Within r2SCAN, from the Fermi surface, ordered TaGe0.25Si1.75 (P6_222) is found to have a mean plasma frequency of 3.12 eV. Cs3SnPTe2 (P2_1/c) was studied in HSE06, where its calculated least direct gap equals 2.27 eV and its calculated band gap with spin-orbit coupling equals 2.15 eV. Within HSE06, strontium iodide (P4_2/mnm) is found to have a formation energy of -1.9 eV/atom. When SrI2 (Pbca) is measured, the formation enthalpy is -558.1 kJ/mol (298 K). Within r2SCAN, the (001) face of HgTi2O5 (P-1) is found to have a surface energy of 0.6 J/m2. Li2ZnTiO4 (Pmn2_1) was studied in r2SCAN+U, where its bulk modulus equals 90 GPa. CsYSnS4 (P-1) was studied in HSEsol, where its volume equals 30 Å³/atom. Within HSE06, GeSiB2As4O13 (P1) is found to have a volume of 19 Å³/atom. Within r2SCAN, In3GeO6 (Cmc21) is found to have a magnetic moment of 0.0 μB/atom. Within r2SCAN+U, Ni2FeF6 (P4_2/mnm) is found to have a magnetic moment of 0.0 μB/atom. Within perturbation theory (r2SCAN), PdSeS (P212121) (temperature: 900, bands: hse06, carriers: electrons, doping: 19) is found to have an electronic permittivity, as AMSET was given it of 13.3. Sr3Pb2Ti6SnO18 (Cm) was studied in r2SCAN, where its bulk modulus equals 68 GPa. Within r2SCAN, the (0001) face of GdTa3O6 (P6_322) is found to have a work function of 3.1 eV.